crystal & symmetry & system & functional & remark & E$_{b}$(solute–vacancy), with E$_{b}$ > 0 for attraction [eV] \\
\hline
NbSi$_{2}$ & P6$_{2}$22, No. 180 & Bi diffusing by the vacancy mechanism, Si-site substitutional–vacancy pair, vacancy also on the Si site & r2SCAN meta-GGA & not checked against measurements & 0.93 \\
AlOs & Pm$\bar{3}$m, No. 221 & Sb diffusing by the vacancy mechanism, Al-site substitutional–vacancy pair, vacancy also on the Al site & RPBE on r²SCAN geometries & not checked against measurements; in the lowest pair an atom of Os has filled the Al vacancy and left its own site empty & 0.43 \\